Crystal & Space group & Functional & Result \\
\hline
V2FeS4 & Pm & r2SCAN & mean V–neighbor distance (8 nearest neighbors) 2.477 Å; mean Fe–neighbor distance (8 nearest neighbors) 2.428 Å \\
TaV8Mo & C2/m & r2SCAN & mean V–neighbor distance (8 nearest neighbors) 2.623 Å; mean Ta–neighbor distance (8 nearest neighbors) 2.675 Å \\
NbVS6 & P-1 & rev-vdW-DF2 & mean V–neighbor distance (8 nearest neighbors) 2.477 Å \\
Nb2VRu6Zn3 & Immm & r2SCAN & mean V–neighbor distance (8 nearest neighbors) 2.579 Å \\